DFT results

Ti2PSb [P63/mmc] (-2% uniaxial strain along [11-20]) was studied in LAK, where its electronic density of states near the Fermi level (within about 0.2 eV) equals 0.354 states/eV per atom, its ΔE vs. the undeformed cell equals 3.736 meV atom⁻¹ and its σ_uniaxial (tensile > 0) equals -3.188 GPa. Within PBEsol, MnGaAl3 [Imma] (+1.5% biaxial strain in the (001) plane) is found to have an electronic density of states near the Fermi level (within about 0.2 eV) of 0.422 states/eV per atom, a spin polarization P close to the Fermi level of -0.33 %, a maximum atom-resolved spin moment of 0.732 Bohr magnetons, a ΔE vs. the undeformed cell of 5.141 meV atom⁻¹ and a mean biaxial stress (tension positive) of 3.588 GPa. Ca2Ti2O5 [P4/mmm] was studied in PBEsol+U, where its electronic density of states near the Fermi level (within about 0.2 eV) equals 0.155 states/eV per atom. CoPt3Ni2Si3 [Imm2] (+1% uniaxial strain along [001]) was studied in HSE06, where its electronic density of states near the Fermi level (within about 0.2 eV) equals 0.413 states/eV per atom. Within BLYP, CuAuAgIn [F-43m] is found to have an electronic density of states near the Fermi level (within about 0.2 eV) of 0.302 states/eV per atom and a mean Fermi velocity ⟨v_F⟩ of 11.97 10⁵ m/s. Zn4Cu3 [I4/mmm] (+3% uniaxial strain along [110]) was studied in PBEsol, where its electronic density of states near the Fermi level (within about 0.2 eV) equals 0.229 states/eV per atom and its σ_uniaxial (tensile > 0) equals 3.374 GPa. Within LDA, CuSnBi [I4mm] is found to have an electronic density of states near the Fermi level (within about 0.2 eV) of 0.442 states/eV per atom. CoAgCu6 [P2/m] was studied in HSE12s, where its electronic density of states near the Fermi level (within about 0.2 eV) equals 0.236 states/eV per atom, its spin polarization P close to the Fermi level equals -11.89 % and its maximum atom-resolved spin moment equals 2.044 Bohr magnetons. Within PBEsol, Ni3AgIn5 [I-4m2] is found to have an electronic density of states near the Fermi level (within about 0.2 eV) of 0.499 states/eV per atom. Within vdW-DF-cx, Mg2Y3In [P-3m1] is found to have an electronic density of states near the Fermi level (within about 0.2 eV) of 0.939 states/eV per atom. Within optB88-vdW, Al4Ni3Ag [P-4m2] is found to have an electronic density of states near the Fermi level (within about 0.2 eV) of 0.341 states/eV per atom. Within PBEsol, NiPt2Cu3 [Pmmm] is found to have an electronic density of states near the Fermi level (within about 0.2 eV) of 0.836 states/eV per atom, a spin polarization P close to the Fermi level of -33.70 %, a polycrystalline shear modulus in the Voigt-Reuss-Hill approximation of 72.58 GPa, an aggregate Young's modulus Y (VRH) of 195.6 GPa, a maximum atom-resolved spin moment of 0.639 Bohr magnetons and a Poisson's ratio (Voigt–Reuss–Hill average) of 0.347.